DFT results

DFT-r2SCAN run on gadolinium-doped wurtzite GaN (41.7% of cation sites), no applied stress, one quasirandom Ga28Gd20N48 supercell, single-domain homogeneous reversal by way of the h-BN-type structure (remark: not checked against measurements) finished: ferroelectric switching barrier = 204.7 meV per formula unit, energy of the polarization-reversed state with respect to the starting state, for a fixed dopant arrangement = -8.0 meV per formula unit
HSE06 on r2SCAN+rVV10 geometries run on monoclinic (P21/c) ZrO2, clamped to the polar phase's (001) plane at -3% biaxial strain, in its own lowest orientation (remark: not checked against measurements) finished: computed E_gap = 5.33 eV
DFT-r2SCAN run on amorphous InGaZnO4 quenched at 3 K/ps, O atom (bonded to 1 In, 1 Ga and 2 Zn; 2.80 Å from the defect) at an O vacancy (charge 0; the missing O was bonded to 1 In, 1 Ga and 2 Zn; nearest metals Zn at 1.7 Å, Ga at 1.8 Å, Zn at 2.3 Å, In at 2.4 Å and Zn at 2.9 Å) (remark: not checked against measurements; a learned potential made the glass; with the core hole its sign may differ) finished: O 1s XPS binding energy shift (initial-state approximation) referenced to the mean of all O sites in the defect-free film = 0.66 eV, O 1s BE shift (initial state only, same atom, defective minus pristine) = 0.35 eV
DFT-PBEsol run on polar orthorhombic HfO2 (space group 29) with a cation-site Ce fraction of 6.25%, biaxially strained (+1%) (111) film, single Hf30Ce2O64 SQS, coherent polarization reversal through the tetragonal structure (remark: not checked against measurements) finished: ferroelectric switching barrier = 61.4 meV per formula unit, energy of the polarization-reversed state with respect to the starting state, for a fixed dopant arrangement = 0.1 meV per formula unit, ferroelectric polarization Ps along c, half of the total reversal 2P_s = 49.5 μC/cm²
binary-encounter-Bethe (BEB) theory on Hartree-Fock orbitals with an ωB97M-V threshold run on gaseous Rh(PMe3), name: (trimethylphosphine)rhodium (remark: not checked against measurements; Hartree-Fock's electronic state may differ from DFT's) finished: total electron-impact ionization cross section at 50 eV = 17.2 Å², total electron-impact ionization cross section at 70 eV = 17.9 Å², total electron-impact ionization cross section at 100 eV = 17.3 Å², total electron-impact ionization cross section at 200 eV = 13.7 Å², total electron-impact ionization cross section at 500 eV = 8.05 Å², total electron-impact ionization cross section at 1000 eV = 4.88 Å²
r2SCAN+rVV10 run on MgCl2(10-14), top Mg atom (originally bonded to 5 Cl) carrying 2 PMe3, surface area of 1.56 nm² per cell (remark: a state may be metastable) finished: Bader partial charge on the magnesium atom = 1.69 e, total Bader charge on the ligands = 0.06 e, outward movement of the Mg atom = 1.51 Å, minimum bond length of the Mg atom to the surface = 2.46 Å, number of surface atoms still bonded to the Mg atom = 3
DFT (LDA) run on Ti-site co-substituted CaTiO3 perovskite (1 Al + 1 Ta, 8-f.u. cell), lowest arrangement found, stress-free, space group P-1, pseudocubic axes a ≤ b ≤ c, single domain at 0 K and fixed strain (remark: the same calculation in r2SCAN+rVV10 missed its lab check; functionals disagree over twofold along one direction; r2SCAN+rVV10 overestimates undoped CaTiO3's permittivity) finished: orientationally averaged static dielectric constant = 110, static dielectric tensor component εaa = 99.5, static relative permittivity along the b axis = 114, c-axis static κ = 116
ωB97M-V//r2SCAN+rVV10 run on amorphous Al2O3 with 7.2×10¹⁴ OH/cm², reaction O-H* + HfCpCl3 → O-Hf(C5H5)Cl2* + HCl (HfCpCl3 = trichloro(cyclopentadienyl)hafnium), A = 1.11 nm² per cell (remark: not checked against measurements; one patch of a glass that a learned potential made; other bonds change too; the slab has a lower form) finished: ΔE_rxn (separated reactants → adsorbed products) = -1.20 eV, overall energy change of reaction from isolated reactants to isolated products = -0.72 eV, product desorption energy = 0.47 eV
B3LYP-D4/C-PCM run on second intermediate in the aqueous cleavage of the Si-O bond of SiH(OH)2-OSiH3 (a cluster model of hydrogen silsesquioxane) by H3PO4, 3 further explicit waters, etchant at 1 mol/L, associative path; at this point: adduct finished: Si-O bond distance (bond to the leaving group) = 1.971 Å
RPBE//rev-vdW-DF2 run on H atom transfer from adsorbed RuHCl3 to the Al-terminated RuAl(100) surface, leaving RuCl3* finished: intrinsic activation energy of the surface step, from the adsorbed reactant = 1.32 eV
a collision-limit estimate on r2SCAN-D4//PBE0-D3(BJ) run on gas-phase reaction [Bi(OH)3]2 → 2 Bi(OH)3 (remark: not checked against measurements) finished: common logarithm of an upper bound on the high-pressure-limit rate constant in s⁻¹ at 200 °C = 9.5, common logarithm of an upper bound on the high-pressure-limit rate constant in s⁻¹ at 300 °C = 11.2, common logarithm of an upper bound on the high-pressure-limit rate constant in s⁻¹ at 400 °C = 12.4
DLPNO-CCSD(T)/CBS//B3LYP-D4 plus ωB97M-V/SMD solvation run on the aqueous cleavage of the Si-O bond of SiF3-OSiH3 (a cluster model of SiO2) by water (helped by NH3), 3 further explicit waters, etchant at 1 mol/L, associative path (remark: this method missed its lab check; the change with temperature is unreliable) finished: log10 of the per-bond transition state theory rate in s⁻¹ at 80 °C in 1 M etchant = 1.5
DFT-HSE06 run on monoclinic HfO2 (space group No. 14), N(i)–H(i) pair, charge +1, spin 1/2, about C1 symmetry, nucleus: Hf with 7 O at 2.07 to 2.29 Å and 1 N at 2.69 Å, 2.69 Å from the atom with the most spin (remark: this charge is never the stable one; the isotropic part lacks core polarization) finished: ¹⁷⁷Hf A-tensor eigenvalue of smallest magnitude = -5.61 MHz, intermediate-magnitude principal value of the ¹⁷⁷Hf hyperfine tensor = -6.24 MHz, principal component of A(¹⁷⁷Hf) with the largest absolute value = -6.68 MHz
harmonic transition-state theory on optB88-vdW//rev-vdW-DF2 run on RuH2(PF3)4(a) → RuH2(PF3)3(a) + PF3(a) on Ru(0001) precovered with 5.7 × 10¹⁴ CO/cm², in-plane cell area 1.59 nm² (remark: the same calculation in rev-vdW-DF2 missed its lab check on clean surfaces' barriers; further bonds break past the saddle) finished: log10 of the reverse rate constant in s⁻¹ at 300 °C, per site at unit coverages = -4.7, decadic logarithm of the reactive sticking coefficient at 300 °C in the absence of blocking by the layer = 0.0
DFT-r2SCAN run on In-Ga-Zn oxide (amorphous, 3:1:1 metal atomic ratio), In atom (bonded to 6 O; 3.81 Å from the defect) at interstitial H (charge +1; as a hydroxyl; nearest metals Zn at 2.4 Å, In at 2.6 Å, Ga at 2.7 Å, In at 3.1 Å and In at 3.1 Å) (remark: not checked against measurements; a learned potential made the glass; without the cell's charged background, about 0.2 eV higher per unit of positive charge; with the core hole its sign may differ) finished: In 1s XPS binding energy shift (initial-state approximation) referenced to the mean of all In sites in the defect-free film = -0.33 eV, In 1s BE shift (initial state only, same atom, defective minus pristine) = 0.02 eV
DFT-HSE06 run on Al2O3/Ge(001) interface, O atom (bonded to 2 Ge at 1.91 Å and 1 Al at 1.91 Å; 0.5 Å into the amorphous Al2O3 from the interface) in a stack (remark: one small model of the interface) finished: q_IAO(O) in the ground state = -0.76 e
DFT-r2SCAN run on orthorhombic ZrPtGe (space group No. 62), r2SCAN cell and atomic positions, with c > a > b (remark: its Fermi surface is small, so slight doping could change this greatly) finished: ρλ along the a axis at constant λ = 226 ×10⁻¹⁶ Ω m², ρ₀λ product along b (constant mean free path approximation) = 130 ×10⁻¹⁶ Ω m², (ρ₀λ)_c, constant mean free path = 201 ×10⁻¹⁶ Ω m², resistivity-mean free path product ρλ in the constant-λ approximation (from the orientationally averaged conductivity) = 175 ×10⁻¹⁶ Ω m²
rev-vdW-DF2 run on solid phase of Mo4F20, C2/m molecular crystal with 1 formula unit in the primitive unit cell finished: D_calc = 3.592 g cm⁻³, length of the crystallographic unique axis = 14.310 Å
DFT-r2SCAN run on fcc Au Σ9 (111)/(-1-15) [1-10] asymmetric tilt GB (remark: not checked against measurements; the work of separation may be too high; may depend on the cell's size) finished: W_sep = 1.66 J/m2
r2SCAN+rVV10 run on P substituting for S in free-standing monolayer 1T-ZrS2 (remark: such values missed their lab check) finished: (+/2+) thermodynamic transition level above the valence band edge = 0.13 eV, (+/2+) thermodynamic transition level below the conduction band edge = 1.41 eV, position of the +2/+1 defect transition level relative to E_vac = -6.67 eV, (-/+) thermodynamic transition level above the valence band edge = 0.53 eV, (-/+) thermodynamic transition level below the conduction band edge = 1.00 eV, position of the +1/-1 defect transition level relative to E_vac = -6.27 eV
HSE06-D3(BJ)//r2SCAN+rVV10 run on amorphous WO3 slab with a surface OH density of 4.1 per nm², modeling the native oxide on tungsten, reaction pyridine → C5H4N* + H* (by C-H scission), A = 1.46 nm² per cell (remark: r2SCAN+rVV10 missed its lab check on barriers; a lower path may exist; one patch of a glass that a learned potential made) finished: barrier height measured from the adsorbed state = 2.76 eV, TS energy relative to separated reactants = 1.53 eV
optB88-vdW//rev-vdW-DF2 run on decomposition of adsorbed CH2CO to adsorbed CH2 and adsorbed CO on the W(110) surface (remark: not checked against measurements) finished: energy change of the surface reaction, each species adsorbed on its own = -0.04 eV
LAK on r2SCAN geometries run on H-substituted SnO2 (P42/mnm, 1.56% of the O sublattice, dopant concentration 8.6×10²⁰ cm⁻³), periodic charge-neutral doping, pristine r2SCAN lattice constants, SOC not included (remark: not checked against measurements) finished: Fermi energy measured from the bottom of the conduction band for rigid filling of the undoped host bands with as many electrons = 1.074 eV, density of states at the Fermi energy for a rigid-band model of the pristine host with equal electron density = 1.5e+21 per eV per cm³
rev-vdW-DF2 run on H2 on Br-precovered Mo(110) (3.6 Br/nm²), in-plane cell area 1.12 nm² finished: adsorbate net charge from Bader charge analysis = -0.16 e, work function shift upon adsorption = -0.02 eV, upper end of the adsorbate's harmonic vibrational spectrum = 2521 1/cm
ωB97M-V with measured sublimation enthalpies and rev-vdW-DF2's formation energy of the solid run on net ALD reaction Mo(CO)6(g) + 2 SiH3CH3(g) → MoSi2(s) + 2 CH4(g) + 2 H2(g) + 6 CO(g) (remark: this method missed its lab check) finished: reaction enthalpy at 298 K = 0.08 eV
optB88-vdW//rev-vdW-DF2 run on Al(C2H5)3 adsorbed on Al-terminated Al3Ti(110) precovered with 6.4 I per nm², in-plane cell area 1.4 nm² (remark: the same calculation in rev-vdW-DF2 missed its lab check on clean surfaces) finished: chemisorption or physisorption energy (negative if bound) = -0.93 eV
DFT-r2SCAN run on In-Ga-Zn oxide (amorphous, 2:1:1 metal atomic ratio), Ga atom (bonded to 5 O; 4.00 Å from the defect) at an O vacancy (charge 0; the missing O was bonded to 2 In and 2 Zn; nearest metals In at 1.3 Å, In at 1.8 Å, Zn at 2.3 Å, Zn at 2.7 Å and Ga at 3.5 Å) (remark: not checked against measurements; a learned potential made the glass; includes a lasting rearrangement of the glass; with the core hole its sign may differ) finished: Ga 1s XPS binding energy shift (initial-state approximation) referenced to the mean of all Ga sites in the defect-free film = -0.03 eV, Ga 1s BE shift (initial state only, same atom, defective minus pristine) = -0.08 eV
DFT-HSE06 run on quartz (SiO2) (space group No. 154), Cu(i) center, net spin moment: 0 μB for charge +1, 1 μB for charge 0 (remark: one charge is never the lowest (negative U); one vibration describes it poorly; such values missed their lab check) finished: electron–phonon coupling strength (Huang–Rhys factor) in charge state +1, from the geometry of charge state 0 = 130, effective vibrational energy ħΩ of the charge +1 state along the +1/0 configuration coordinate = 19 meV, effective vibrational energy ħΩ of the charge 0 state along the +1/0 configuration coordinate = 17 meV, luminescence band width at 0 K for capture of a hole by the defect with charge 0 = 0.63 eV
ωB97M-V/C-PCM//B3LYP-D4 run on aqueous cleavage of the Ge-O bond of Ge(GeH3)3-OH (a cluster model of germanium) by HF with H3O⁺, explicit solvation by 3 extra waters, 1 molar etchant in preassociated form, associative channel (remark: this method missed its lab check; the change with temperature is unreliable) finished: decadic logarithm of the Eyring–Polanyi rate per bond in s⁻¹ at 80 °C with the pre-formed etchant complex at 1 mol dm⁻³ = 8.3
r2SCAN with semicore states run on amorphous In-Ga oxide (In:Ga = 1:1), O atom (bonded to 2 In and 1 Ga at 1.86 to 2.14 Å), defect-free, quenched sample 1 (remark: such values missed their lab check; a learned potential made the glass) finished: ¹⁷O quadrupole coupling C_Q (eQV_zz/h) = 4.80 MHz
ωB97M-V//ωB97X-D3(BJ) run on gas-phase electron-impact dissociative ionization e + SiHClI → SiHI⁺ + Cl + 2e (remark: not checked against measurements) finished: Eth (thermochemical, 0 K) = 12.04 eV
transition-state theory on rev-vdW-DF2//r2SCAN+rVV10 run on amorphous Ta2O5 with 4.7×10¹⁴ OH/cm², reaction Ru(tmm)(CO)3 → Ru(tmm)(CO)2* + CO (Ru(tmm)(CO)3 = tricarbonyl(trimethylenemethane)ruthenium) at a full inhibitor layer of acetylacetone (enol) (bound by Hacac + OH* → C5H7O2* + H2O; 3.1 per nm²), less one molecule per cell,, in-plane cell area 1.27 nm², pressure of the gas 10 Pa (remark: not checked against measurements; an unconfirmed saddle; one patch of a glass that a learned potential made; the slab has a lower form; with estimated vibrations) finished: log10(r_net / s⁻¹) per site at 150 °C, competing reactions neglected = -11.0, log10(r_net / s⁻¹) per site at 250 °C, competing reactions neglected = -8.8, log10(r_net / s⁻¹) per site at 350 °C, competing reactions neglected = -7.3